Calculated properties

Within transition-state theory on rev-vdW-DF2//r2SCAN+rVV10, the reaction [C2H2N3]* + Ru(EtCp)2 → EtCp* + [C2H2N3]Ru(EtCp) (Ru(EtCp)2 = bis(ethylcyclopentadienyl)ruthenium) at a full inhibitor layer of 1,2,4-triazole (bound by triazole + NH2* → C2H2N3* + NH3; 3.4 per nm²), less one molecule per cell, on amorphous Si₃N₄, surface groups: 4.3 NH₂/nm² + 4.3 NH/nm² (1.16 nm² cell, gas at 10 Pa) (remark: not checked against measurements; from a constrained structure, not a true saddle; its edge-sharing tetrahedra may be unusually reactive; one patch of a glass that a learned potential made; the final products' energy is unknown; the slab has a lower form; with estimated vibrations) is found to have a log10 of the net rate per site in s⁻¹, ignoring competing reactions (150 °C) of -54.1, a log10 of the net rate per site in s⁻¹, ignoring competing reactions (250 °C) of -44.0 and a log10 of the net rate per site in s⁻¹, ignoring competing reactions (350 °C) of -37.2.
The reaction [C4H9S]* + Hf(MeCp)2Me(OMe) → Me* + [C4H9S]Hf(MeCp)2(OMe) (Hf(MeCp)2Me(OMe) = methoxo(methyl)bis(methylcyclopentadienyl)hafnium) at a full inhibitor layer of butanethiol (bound by BuSH → C4H9S* + ½ H2; 6.1 per nm²), less one molecule per cell, on bare Cu(111) (1.48 nm² cell, gas at 10 Pa) was studied in transition-state theory on rev-vdW-DF2//r2SCAN+rVV10 (remark: not checked against measurements; from a constrained structure, not a true saddle; the final products' energy is unknown; with estimated vibrations), where its log10 of the net rate per site in s⁻¹, ignoring competing reactions (150 °C) equals -49.1, its log10 of the net rate per site in s⁻¹, ignoring competing reactions (250 °C) equals -40.4 and its log10 of the net rate per site in s⁻¹, ignoring competing reactions (350 °C) equals -34.4.
Within transition-state theory on HSE06-D3(BJ)//r2SCAN+rVV10, the reaction OH* + PhPO3H2 → C6H6O3P* + H2O (PhPO3H2 = phenylphosphonic acid) on amorphous SiO2 with 4.1 OH per nm² (1.45 nm² cell, gas at 10 Pa) (remark: r2SCAN+rVV10 missed its lab check on sticking probabilities; one patch of a glass that a learned potential made; the slab has a lower form) is found to have a log10 of the net rate per site in s⁻¹, ignoring competing reactions (150 °C) of 2.5, a log10 of the net rate per site in s⁻¹, ignoring competing reactions (250 °C) of 4.0, a log10 of the net rate per site in s⁻¹, ignoring competing reactions (350 °C) of 4.0 and a log10 of the net rate per site in s⁻¹, ignoring competing reactions (450 °C) of 3.2.
The reaction Hf(NMe2)4 → HfC8H24N4(H)* (in which the surface's O-H bond parts, with what it took from the surface in brackets; Hf(NMe2)4 = tetrakis(dimethylamido)hafnium) at a full inhibitor layer of methanethiol (bound by MeSH + OH* → CH3S* + H2O; 3.3 per nm²) on a-HfO₂ with an OH site density of 6.7 sites/nm² (1.19 nm² cell, gas at 10 Pa) was studied in transition-state theory on optB88-vdW//r2SCAN+rVV10 (remark: not checked against measurements; from a constrained structure, not a true saddle; one patch of a glass that a learned potential made; the product can fall back, so it assumes a further step that takes 1 s; with estimated vibrations), where its log10 of the net rate per site in s⁻¹, ignoring competing reactions (150 °C) equals -0.7, its log10 of the net rate per site in s⁻¹, ignoring competing reactions (250 °C) equals -4.6 and its log10 of the net rate per site in s⁻¹, ignoring competing reactions (350 °C) equals -7.2.